Computed values

At the RPBE on rescaled r²SCAN geometries level, decohesion at a (100) layer of silver atoms substituting for copper in Cu (Fm3̄m) (1 Ag per 4 primitive in-plane unit cells (planar density 3.92 × 10¹⁴ cm⁻²), electrically neutral cell, fracture plane between layers initially 1.79 Å apart) (remark: not checked against measurements) shows a W_sep(with Ag) − W_sep(pure) per Ag atom for rigid cleavage of -0.43 eV, a critical stress σc for rigid cleavage, estimated at the r²SCAN peak-stress opening of 16.7 GPa and a relative change in cohesive strength vs. the pure crystal (estimated at the r2SCAN peak-stress separation) of -8.7 %.